hafnium titanium bismuth arsenide Hf₃TiBi₂As₂ (P3m1) by HSE06 => electronic DOS in a window of about ±0.2 eV centered on the Fermi energy 0.216 states/eV per atom
Cr4NbGa3 (I4/mmm) by GGA-PBEsol => electronic DOS in a window of about ±0.2 eV centered on the Fermi energy 0.677 states/eV per atom, spin polarization near the Fermi level 15.01 %, largest local magnetic moment (spin contribution) 2.131 Bohr magnetons